Simulation summary

[PBEsol] H-covered Si(110), band of the bend of SiH bonded to Ge and two Si (2 modes per cell) at the reacting site after the step H* + H* → H2(g) (at two bonded surface atoms (Si-H and Ge-H)), 1.3 nm² cell (remark: the product may have lower forms): harmonic band position averaged over modes with intensities as weights = 583 cm^-1